Simulation summary

crystal & space group & case & method & result \\
\hline
TlBr2I & C2/m & - & rVV10 & orientationally averaged effective hole mass (harmonic average) 1.161 m0; GH 5.41 GPa; Young's modulus E in the Hill approximation 14.50 GPa; ν (Hill average) 0.339; longitudinal wave velocity of the polycrystalline aggregate 1.988 km s⁻¹ \\
Ag6AsPS8 & Pm & -2.4% uniaxial strain along [100] & DFT (PBEsol) & elastic strain energy 1.371 meV atom⁻¹; axial stress under uniaxial loading (tensile positive) -0.376 GPa \\
strontium copper oxide Sr2CuO3 & Immm & -2% axial strain in the [001] direction & DFT (r2SCAN) & lowest zone-center optical phonon frequency (negative if imaginary) 123.6 1/cm \\
strontium lead sulfide SrPb3S4 & Cmmm & - & DFT (r2SCAN) & atomic volume 27.0 Å^3/atom \\